Simulation summary

AsO2 [#62], isolated sheet, thickness of 2 layers by r2SCAN+D3(BJ) → calculated VBM–CBM gap 4.08 eV
Mg4AgGa5 [#123] by DFT-LDA → calculated VBM–CBM gap 0.00 eV